DFT results

WSeTe in P63mc, sheet, 2 layers | HSE06@PBE (remark: doubtful) | electron affinity: 4.15 eV
Sn4TeS3Se4 in P3m1, sheet, 2 layers | r2SCAN+D3(BJ) (remark: doubtful) | electron affinity: 5.26 eV